* Sn3GeSi (Cm), neutral Ge-on-Sn antisite (site 5 of 6), 30-atom cell: HSE06 theoretical energy gap between occupied and unoccupied states 0.037 eV
* CuSrF4 (I4/mcm): HSE06 theoretical energy gap between occupied and unoccupied states 5.275 eV, largest on-site spin moment 0.824 Bohr magnetons